Formula & Case & Theory & Remark & Net Mo growth per cycle (100 °C) [atoms/nm²] \\
\hline
AB-type thermal ALD of Mo on Mo(321) (A = MoH2Cp2, B = H$_{2}$) & doses: 10 Pa for 2 s then 100 Pa for 10 s, with 5 s purges & a mean-field microkinetic model on optB88-vdW//rev-vdW-DF2 (worse than guessing on published processes) & this model missed its lab check; every site acts as a step edge in the model; the precursor already loosens a ligand as it lands; the model has no sink for the precursor's carbon, so any that stays limits growth; saturation is unsure, as dense layers rebuild the surface; no growth of Mo, with solid MoC favoured; that may be false, as this functional puts deposition too far uphill & 0.00 \\